First-principles data

* ThMn7Pt24 (space group Amm2, #38): r2SCAN ρ 17.70 g/cm^3, signed distance to the hull of all other phases (positive above) 106 meV per atom, cohesive energy of the solid 5.64 eV atom⁻¹, DOS at E_F 0.74 per eV per atom